Calculated properties

the (001) ordered CuAlTe1.5S0.5 surface (C2, no. 5) was studied in r2SCAN, where its surface energy per unit area equals 0.43 J/m^2.
Within r2SCAN, the (201) IrSbTe surface (P213, no. 198) is found to have a surface energy per unit area of 1.30 J/m^2.
Within r2SCAN, the (110) Mg3NF3 surface (Pm-3m, no. 221) is found to have a surface energy per unit area of 1.40 J/m^2.
the (104) Sc4NiAu3 surface (P4/mmm, no. 123) (spin polarisation off) was studied in r2SCAN, where its surface energy per unit area equals 1.24 J/m^2.
Within r²SCAN+rVV10, the (100) ordered CdPbSb1.5P0.5 surface (C2, no. 5) is found to have a surface energy per unit area of 0.38 J/m^2.
the (011) Ti5Fe3 surface (Immm, no. 71) was studied in r2SCAN, where its surface energy per unit area equals 2.23 J/m^2.
Within r2SCAN, the (111) Fe13Ga3 surface (Amm2, no. 38) is found to have a surface energy per unit area of 2.13 J/m^2.
The (102) surface of chalcopyrite AgInS2 (I-42d) was studied in r²SCAN+rVV10, where its surface energy per unit area equals 0.61 J/m^2.
Within r2SCAN, the (110) Zn2VO4 surface (P4122, no. 91) is found to have a surface energy per unit area of 0.99 J/m^2.
the (102) Ru2Ge3 surface (P-4c2, no. 116) was studied in r2SCAN (remark: may be polar), where its surface energy per unit area equals 1.57 J/m^2.
Within r2SCAN, a (100) slab of nickelskutterudite (NiAs3) (spin polarisation off) is found to have a surface energy per unit area of 0.63 J/m^2.
Within r2SCAN, the (116) Fe3Ni4Al surface (I4/mmm, no. 139) is found to have a surface energy per unit area of 2.31 J/m^2.